DFT results

Hf4TaW3Si4 [I-42m, #121]
functional: PBEsol
E_form: -0.6 eV/atom

Ta2Nb2Pt [Cm]
functional: PET-OMat-S (machine-learned potential)
E_form: -0.2 eV/atom